Within RPBE on rescaled r2SCAN geometries, ZrSi2 (space group Cmcm) is found to have a bulk N(E_F) of 0.232 states/(eV atom).